Computed values

At the r2SCAN+rVV10 level, the band of the antisymmetric C-H stretch of CH3 bonded to C (6 modes per cell) at the reacting site after the step O-H* + Hf(NEtMe)4 → O-Hf(NEtMe)3* + HNEtMe on α-cristobalite SiO₂(101) surface with 4.9 single silanol groups per nm² (cell covering 1.6 square nanometres) (remark: not checked against measurements; the product may have lower forms) shows a per-cell infrared absorption intensity for light polarized normal to the surface of 48 km/mol. According to PBEsol, LiAuSn in P63/mmc (r2SCAN structure) has a ⟨vF⟩ of 10.9 ×10⁵ m/s. According to r2SCAN+rVV10, the 180° domain wall on the (101̄0) plane in wurtzite Ga₀.₆₈₅Sc₀.₃₁₅N (zigzag IDB* wall, 1 random configuration, cell size 216 sites) has a mean Ga bond length in the bulk-like region of a domain of 1.960 Å, a mean Sc bond length in the bulk-like region of a domain of 2.076 Å, a mean bond length dav of Ga in the domain-wall layer of 1.954 Å and a mean bond length dav of Sc in the domain-wall layer of 2.087 Å. According to ωB97M-V//PBE0-D3(BJ), the gas-phase reaction ScCl2(NEt2) → ScCl2 + NEt2 (remark: not checked against measurements; unsure, as CCSD(T) disagrees) has a BDE_298 of 364.6 kJ mol⁻¹, a Gibbs free energy of reaction at 298 K and 1 bar of 310 kJ mol⁻¹, a Gibbs free energy of reaction at 500 K and 1 bar of 272 kJ mol⁻¹ and a Gibbs free energy of reaction at 700 K and 1 bar of 233 kJ mol⁻¹. At the ωB97M-V//r2SCAN+rVV10 level, CH3COOH/GaAs(110) (clean surface) (0.74 intact molecules per nm²) (remark: the same calculation in r2SCAN+rVV10 missed its lab check) shows a ΔE_ads (negative means binding) of -1.10 eV. At the r2SCAN level, AlN in P63mc (wurtzite structure, in tension along [2-1-10], other stresses relaxed) shows an interatomic distance of the most elongated Al-N neighbor pair at 0% strain in tension of 1.887 Å, an interatomic distance of the most elongated Al-N neighbor pair at 1% strain in tension of 1.893 Å, an interatomic distance of the most elongated Al-N neighbor pair at 2.5% strain in tension of 1.901 Å, an interatomic distance of the most elongated Al-N neighbor pair at 5% strain in tension of 1.917 Å, an interatomic distance of the most elongated Al-N neighbor pair at 7.5% strain in tension of 1.933 Å and an interatomic distance of the most elongated Al-N neighbor pair at 10% strain in tension of 1.950 Å. At the transition-state theory on ωB97M-V//r2SCAN+rVV10 level, HfCl4 adsorbed on a full inhibitor layer of trichloro(propyl)silane (bound by Si(nPr)Cl3 + H* → SiC3H7Cl2* + HCl; 2.6 per nm²) on amorphous Si₃N₄, surface groups: 4.3 NH₂/nm² + 4.3 NH/nm² (cell footprint 1.16 nm²) (remark: not checked against measurements; one patch of a glass that a learned potential made; the slab has a lower form; with estimated vibrations) shows an Arrhenius activation energy Ea,des for desorption of the intact molecule, T = 250 °C of 0.78 eV, a log10 of the rate coefficient for molecular desorption in s⁻¹ at 150 °C of 9.5, a log10 of the rate coefficient for molecular desorption in s⁻¹ at 250 °C of 11.3 and a log10 of the rate coefficient for molecular desorption in s⁻¹ at 350 °C of 12.5. At the r2SCAN with HSE06 band edges level, indium-site scandium (ScIn) in GaInO₄Zn in R3m (under the most favourable growth conditions for the dopant, Δμ_Sc = -8.01 eV and Δμ_In = -2.98 eV relative to the elemental phases) (remark: not checked against measurements) shows an E_form at the VBM (q = 0) of 0.34 eV and a midgap formation energy of 0.34 eV. At the HSE06 level, CuNb₄Si in P4/mcc (r2SCAN-optimized geometry) shows a ballistic-limit conductance per cross-sectional area, current crossing the (001) plane of 0.662 ×10¹⁵ S/m², a ballistic-limit conductance per cross-sectional area, current crossing the (100) plane of 0.409 ×10¹⁵ S/m², a ballistic-limit conductance per cross-sectional area, current crossing the (110) plane of 0.423 ×10¹⁵ S/m², a ballistic-limit conductance per cross-sectional area, current crossing the (101) plane of 0.614 ×10¹⁵ S/m² and a ballistic-limit conductance per cross-sectional area, current crossing the (111) plane of 0.584 ×10¹⁵ S/m². According to RPBE, the (0001) twin boundary in WC-type TaN (remark: not checked against measurements; may not be converged) has a separation work of 6.40 J m-2. At the r2SCAN level, an O atom (bonded to 4 In; 2.66 Å from the defect) at an O vacancy holding one H (charge +1; as H on metal; the missing O was bonded to 4 In; nearest metals In at 2.0 Å, In at 2.1 Å, In at 2.2 Å, In at 2.8 Å and In at 3.7 Å) in amorphous In-Ga-Zn-O (In:Ga:Zn = 4:1:1) (remark: such values missed their lab check; a learned potential made the glass) shows a ¹⁷O quadrupole coupling constant (C_Q) of -3.09 MHz and an electric-field-gradient (EFG) asymmetry η of 0.58. At the ωB97M-V//ωB97X-D3(BJ) level, gaseous CrOBr3 (name: tribromooxochromium) (remark: a ground state's spin is unsure) shows a ΔE_relax (cation, neutral geometry → cation geometry) of -0.30 eV.